Task: estimate the r²SCAN+rVV10 result for a vacuum-separated Hf0.5Zr0.5O2 (110) slab containing 3 cation layers and constructed from the monoclinic structure (space group P21/c) (Hf planes alternating with Zr planes, no capping or adsorbates) (remark: not checked against measurements; it may have no barrier to the lower form; only metastable).
Answer: cation interlayer distance d_1,2, counted from the higher-vacuum-level face 1.423 Å and cation interlayer distance d_2,3, counted from the higher-vacuum-level face 2.006 Å

Task: estimate the r²SCAN+rVV10 result for a vacuum-separated HfO2 (100) slab containing 6 cation layers and constructed from the monoclinic structure (space group P21/c) (with 1 adsorbed HF per face in a 27 Å² surface unit cell) (remark: not checked against measurements).
Answer: cation interlayer distance d_1,2, counted from the surface and averaged over the two sides of the slab 2.246 Å, cation interlayer distance d_2,3, counted from the surface and averaged over the two sides of the slab 2.784 Å and cation interlayer distance d_3,4, counted from the surface and averaged over the two sides of the slab 2.236 Å

Task: estimate the r²SCAN+rVV10 result for a freestanding ZrO2 membrane with (110) faces and 8 cation layers, derived from the polar oIII polymorph (Pca2_1) (polar axis: c, adsorbed H2O: 3 per face, cell area: 37 Å²) (remark: not checked against measurements).
Answer: cation interlayer distance d_1,2, counted from the surface and averaged over the two sides of the slab 1.635 Å, cation interlayer distance d_2,3, counted from the surface and averaged over the two sides of the slab 2.024 Å, cation interlayer distance d_3,4, counted from the surface and averaged over the two sides of the slab 1.627 Å and cation interlayer distance d_4,5, counted from the surface and averaged over the two sides of the slab 2.035 Å